With HSE06 hybrid DFT, we obtain for AgTeSe₄ (110) (P2/c, No. 13) (7.9 Å film) a density of states N(E) averaged over approximately E_F ± 0.2 eV of 0.289 states/eV per atom. With HSE06 hybrid DFT, we obtain for the (010) surface of TiAlV2C4 (C2/m) (4.4 Å film) (remark: doubtful: the cells may differ in a second way, such as a distortion that only some of them made, so their differences needn't come from the stated change) a density of states N(E) averaged over approximately E_F ± 0.2 eV of 0.111 states/eV per atom. Calculations on Ta₄CoSi (101) (P4/mcc, No. 124) (5.8 Å film) with DFT (PBEsol) yield a density of states N(E) averaged over approximately E_F ± 0.2 eV of 0.995 states/eV per atom. Calculations on W6Ag (R-3) with HSE06 hybrid DFT yield a density of states N(E) averaged over approximately E_F ± 0.2 eV of 0.383 states/eV per atom. With DFT (PBEsol), we obtain for the (110) surface of BaCaZn (P4/mmm) (8.2 Å film) (remark: doubtful) a density of states N(E) averaged over approximately E_F ± 0.2 eV of 1.065 states/eV per atom. With r2SCAN meta-GGA, we obtain for Sc₃ZrPd₂ (110) (P4/mmm, No. 123) (9.3 Å film) (remark: doubtful) a density of states N(E) averaged over approximately E_F ± 0.2 eV of 0.744 states/eV per atom. Calculations on the (001) surface of TaIrSi (Pnma) (10.9 Å film) with DFT (PBEsol) yield a density of states N(E) averaged over approximately E_F ± 0.2 eV of 0.657 states/eV per atom. Calculations on a film with its surfaces parallel to the (100) planes of SrB₂C₂ (about 8 Å thick ({110} on the underlying tetragonal axes), with Al for the outermost B) with r2SCAN meta-GGA yield a density of states N(E) averaged over approximately E_F ± 0.2 eV of 0.201 states/eV per atom. With DFT (PBEsol), we obtain for Ni₂InGa₂ (0001) (P3̄m1, No. 164) (9.7 Å film) a density of states N(E) averaged over approximately E_F ± 0.2 eV of 0.375 states/eV per atom. With HSE06 hybrid DFT, we obtain for Sc₅Sb₄S (110) (I4/mmm, No. 139) (8.6 Å film) a density of states N(E) averaged over approximately E_F ± 0.2 eV of 0.254 states/eV per atom. With r2SCAN meta-GGA, we obtain for a (001) film of BaNiGe (about 8 Å thick (on the ordered crystal's own axes), with Ga for the outermost Ge) a density of states N(E) averaged over approximately E_F ± 0.2 eV of 0.859 states/eV per atom. With DFT-LDA, we obtain for LaRhGe (C2/m, No. 12) a density of states N(E) averaged over approximately E_F ± 0.2 eV of 0.490 states/eV per atom. With HSE12s, we obtain for Rh₂ZnSn₄ (R3̄m, No. 166) a density of states N(E) averaged over approximately E_F ± 0.2 eV of 0.330 states/eV per atom. Calculations on Ag₃ZnAl₆ (101̄0) (P3̄m1, No. 164) (10.2 Å film) with DFT (PBEsol) yield a density of states N(E) averaged over approximately E_F ± 0.2 eV of 0.359 states/eV per atom. With DFT (PBEsol), we obtain for a (010) film of CrRh2 (about 14 Å thick ({10-10} on the underlying hexagonal axes)) a density of states N(E) averaged over approximately E_F ± 0.2 eV of 1.337 states/eV per atom. Calculations on AlB2-type vanadium diboride (101̄1) (3.9 Å film) with DFT (PBEsol) yield a density of states N(E) averaged over approximately E_F ± 0.2 eV of 0.344 states/eV per atom.